Simulation summary

Crystal & Symmetry & Case & Functional & Result \\
\hline
MoN$_{3}$Ta$_{2}$ & P$\bar{6}$2c & - & r2SCAN+SOC & volume per atom 11 Å3/atom \\
Co$_{2}$GaGe & Fm$\bar{3}$m & - & revTPSS & magnetic moment per atom 0.3 μB/atom \\
CsF$_{3}$Ge & R3c & - & PBEsol & elastic-constant Debye temperature T$_{D}$ 120.9 K \\
OV$_{2}$ & P$\bar{3}$m1 & - & HSE06 & density of states N(E) averaged over approximately E$_{F}$ ± 0.2 eV 0.444 states/eV per atom; average Fermi velocity 3.459 10⁵ m/s \\
GeSi$_{5}$ & P3m1 & -2.25% isotropic strain within the (0001) plane & HSE06 & computed smallest direct gap 2.334 eV \\
Cd$_{3}$MgSeTe$_{3}$ & P3m1 & - & LDA & formation energy from the elements -0.4 eV atom⁻¹ \\
Al$_{2}$As$_{4}$Ga$_{3}$Sb & R3m & - & r2SCAN & volume per atom 24 Å3/atom \\
CuNiY$_{2}$ & Amm2 & - & MACE-MPA-0 (machine-learned potential) & isotropic shear modulus μ (Hill approximation) 25.66 GPa; VRH-averaged elastic modulus E 68.41 GPa; Hill-averaged Poisson ratio 0.333; longitudinal sound velocity v$_{l}$ (polycrystalline) 4.160 km/s; shear sound speed (polycrystalline) 2.082 km/s; elastic-constant Debye temperature T$_{D}$ 251.8 K \\